DFT results

LiHg2TlSe2O2 (C2) by GGA-PBEsol -> density of states within about 0.2 eV of the Fermi level 0.072 states/eV per atom
monoclinic molybdenum diarsenide (C2/m, #12), applied [001]–[010] shear of +6.75% by r2SCAN+SOC -> density of states within about 0.2 eV of the Fermi level 0.305 states/eV per atom
B2 VRu (Pm-3m, #221) by r²SCAN -> density of states within about 0.2 eV of the Fermi level 1.535 states/eV per atom, mean Fermi velocity 3.146 10⁵ m/s
tetragonal BaLaNb2O6 (P4/mmm, #123) by optPBE-vdW -> density of states within about 0.2 eV of the Fermi level 0.389 states/eV per atom
cubic PtZnSi (F-43m, #216) by r²SCAN -> density of states within about 0.2 eV of the Fermi level 0.367 states/eV per atom, mean Fermi velocity 10.68 10⁵ m/s, Drude plasma energy (mean over directions) 8.370 eV, resistivity times mean free path, ρλ (mean over directions) 7.820 10⁻¹⁶ Ω m²
trigonal nickel disulfide (P-3m1, #164) by DFT-LDA -> density of states within about 0.2 eV of the Fermi level 0.435 states/eV per atom, mean Fermi velocity 4.005 10⁵ m/s
hexagonal Ti3ZnGa3Ge2 (P-62m, #189) by r²SCAN -> density of states within about 0.2 eV of the Fermi level 0.544 states/eV per atom
cubic LaSc3S4 (Pm-3m, #221), +1.5% (001) biaxial strain, out-of-plane dimension fixed by WC -> density of states within about 0.2 eV of the Fermi level 0.588 states/eV per atom, energy relative to the unstrained cell 6.900 meV/atom, mean in-plane stress, positive in tension 3.651 GPa